1. In2Ga3As4Sb in R3m, +1% biaxial strain in the (0001) plane: HSE06 strain energy 2.072 meV/atom, mean in-plane stress σ∥ (positive = tensile) 1.240 GPa
2. HgPtCl6 in C2/m, +3% uniaxial strain along [001], other dimensions held: vdW-DF strain energy 2.619 meV/atom, uniaxial stress (tension positive) 0.984 GPa
3. Cd₅S₃Te₂ in No. 119, -2.25% axial strain along [001] at fixed cross-section: PBEsol strain energy 2.690 meV/atom, uniaxial stress (tension positive) -1.370 GPa
4. Fr₂AgGaF₆ in No. 225, +1.5% biaxial (111) strain at constant perpendicular cell length: r2SCAN+D3(BJ)-ATM strain energy 2.714 meV/atom, mean in-plane stress σ∥ (positive = tensile) 1.601 GPa
5. GaB₂P₃ in No. 156, under biaxial strain of -1.6% in the (0001) plane: r2SCAN strain energy 7.342 meV/atom, mean in-plane stress σ∥ (positive = tensile) -5.174 GPa
6. 3R-MoSe₂, +1.5% axial strain along [11-20] at fixed cross-section: GFN1-xTB (tight binding) strain energy 1.772 meV/atom, uniaxial stress (tension positive) 1.826 GPa
7. CaMn₂P₂ in No. 164, +0.75% axial strain in the [0001] direction: HISS (remark: doubtful) strain energy 0.282 meV/atom, uniaxial stress (tension positive) 0.678 GPa
8. wurtzite GaN in No. 186, -1.2% axial strain in the [1-100] direction: GFN1-xTB (tight binding) strain energy 0.855 meV/atom, uniaxial stress (tension positive) -1.762 GPa
9. TiPtSi in No. 216, under biaxial strain of +0.5% in the (001) plane: PET-MAD-S 1.6 (machine-learned potential) strain energy 0.525 meV/atom, mean in-plane stress σ∥ (positive = tensile) 1.073 GPa
10. CsNdS₂ in No. 194, under biaxial strain of +3% in the (0001) plane: CHGNet 0.3.0 (machine-learned potential) strain energy 7.628 meV/atom, mean in-plane stress σ∥ (positive = tensile) 1.373 GPa
11. rhombohedral BaBiO₃, under biaxial strain of +1.5% in the (11-20) plane: LDA (remark: doubtful: the cells may differ in a second way, such as a distortion that only some of them made, so their differences needn't come from the stated change) strain energy -2.389 meV/atom
12. Ga₄TeS₃ in No. 156, under biaxial strain of -0.75% in the (0001) plane: vdW-DF2 strain energy 0.968 meV/atom, mean in-plane stress σ∥ (positive = tensile) -0.691 GPa